At the optB88-vdW//rev-vdW-DF2 level, the reaction Si2H6* → SiH3SiH2* + H* on Si-terminated MnP-type RhSi(011) (axes b < a < c) precovered with 4.4 CH2CHCH2 per nm² (1.58 nm² cell) (remark: the same calculation in rev-vdW-DF2 missed its lab check on clean surfaces' barriers; the layer rearranges into a higher form than its reference, and a lower one may exist; the barrier may be too high, as the path starts above the reactants' lowest state; the saddle is mainly another motion than the bond's breaking) shows a reverse barrier referenced to the products adsorbed separately of 1.76 eV. At the PBEsol ΔSCF on r2SCAN+rVV10 geometries level, a Xe atom (bonded to 2 F) of intact adsorbed XeF2 on hydroxylated anatase TiO2(001) slab with 4.7 terminally bound OH per nm² of surface (coverage 0.78 per nm²) (remark: its lab check passed, but had no case like this; the real surface's full reconstruction is left out; at best metastable, as a reacted form is lower; less sure, as electrons probably drifted into a level that the hole pulls down) shows a Xe 3d5/2 BE (vs. E_vac of the adsorbate-free surface, one-point calibration to experiment) of 677.84 eV.